DFT results

Formula; Symmetry; System; Theory; Mean outward relaxation of the nearest neighbours around the defect [angstrom]; Maximum change in position of a host atom [angstrom]
In5Te6; C2/m; neutral Te vacancy (site 2 of 2), 33-atom cell; DFT-r2SCAN; -0.085; 1.384